DFT results

Within r2SCAN with HSE06 band edges, tungsten at the tantalum position in M-type YTaO4 (remark: further charges may be stable) is found to have a ZPL for capture of a valence-band hole (initial charge state 0) of 4.02 eV, a relaxation energy for hole capture in charge state 0 of 0.96 eV, a mean energy of the phonons coupled to hole capture by a centre of charge 0 of 84 meV, a lower limit of the Huang-Rhys parameter for hole capture at q = 0 of 11.4, a classical activation energy for non-radiative capture of a hole by the defect with charge 0 of 2.45 eV and a peak photon energy emitted if hole capture by the 0 charge state is radiative of 3.06 eV.
Within r2SCAN with HSE06 band edges, tungsten at the niobium position in Ca3Al3NbSi2O14 (space group No. 150) is found to have a ZPL for capture of a valence-band hole (initial charge state 0) of 4.22 eV, a relaxation energy for hole capture in charge state 0 of 1.12 eV, a mean energy of the phonons coupled to hole capture by a centre of charge 0 of 83 meV, a lower limit of the Huang-Rhys parameter for hole capture at q = 0 of 13.6, a classical activation energy for non-radiative capture of a hole by the defect with charge 0 of 2.12 eV and a peak photon energy emitted if hole capture by the 0 charge state is radiative of 3.09 eV.
Within r2SCAN with HSE06 band edges, an aluminum interstitial in gallium aluminum arsenide (GaAl2As3) (space group No. 9) (remark: further charges may be stable) is found to have an E_ZPL (electron capture, initial charge +3) of 1.30 eV, a lattice relaxation energy for electron capture by the +3 charge state of 0.09 eV, a peak emission energy Eem for electron capture at charge +3 (if radiative) of 1.21 eV and an emission FWHM at room temperature for electron capture in charge state +3 of 0.16 eV.
Within DD-RSH-CAM, lithium at the molybdenum position in 2H-MoS2 (remark: further charges may be stable) is found to have a ZPL for capture of a valence-band hole (initial charge state -2) of 0.91 eV, a relaxation energy for hole capture in charge state -2 of 0.04 eV, a peak photon energy emitted if hole capture by the -2 charge state is radiative of 0.86 eV and a 300 K emission peak width (FWHM) for capture of a VBM hole by the -2 charge state of 0.11 eV.
Within r2SCAN with HSE06 band edges, vanadium at the magnesium position in calcium magnesium oxide (Ca3MgO4) (space group No. 65) (remark: Its formation energy is below zero at every Fermi level, so either the crystal takes up this defect in bulk, or a competing phase that would limit it isn't listed) is found to have a ZPL for capture of a valence-band hole (initial charge state 0) of 3.20 eV, a relaxation energy for hole capture in charge state 0 of 1.27 eV, a mean energy of the phonons coupled to hole capture by a centre of charge 0 of 55 meV, a lower limit of the Huang-Rhys parameter for hole capture at q = 0 of 23.0, a classical activation energy for non-radiative capture of a hole by the defect with charge 0 of 0.73 eV and a peak photon energy emitted if hole capture by the 0 charge state is radiative of 1.93 eV.
Within r2SCAN with HSE06 band edges, interstitial B in γ-BiB3O6 (space group P21/c) (remark: further charges may be stable) is found to have a ZPL for capture of a valence-band hole (initial charge state +1) of 3.01 eV, a relaxation energy for hole capture in charge state +1 of 1.21 eV, a mean energy of the phonons coupled to hole capture by a centre of charge +1 of 85 meV, a peak photon energy emitted if hole capture by the +1 charge state is radiative of 1.80 eV and a 300 K emission peak width (FWHM) for capture of a VBM hole by the +1 charge state of 0.78 eV.
Within r2SCAN with HSE06 band edges, Ta on Zr's site in monoclinic ZrO2 (space group P21/c) is found to have a ZPL for capture of a valence-band hole (initial charge state 0) of 4.33 eV.
Within r2SCAN with HSE06 band edges, a boron interstitial in calcite-type InBO3 (remark: further charges may be stable) is found to have a ZPL for capture of a valence-band hole (initial charge state +1) of 2.37 eV, a relaxation energy for hole capture in charge state +1 of 1.36 eV, a mean energy of the phonons coupled to hole capture by a centre of charge +1 of 94 meV, a lower limit of the Huang-Rhys parameter for hole capture at q = +1 of 14.4, a classical activation energy for non-radiative capture of a hole by the defect with charge +1 of 0.19 eV and a peak photon energy emitted if hole capture by the +1 charge state is radiative of 1.02 eV.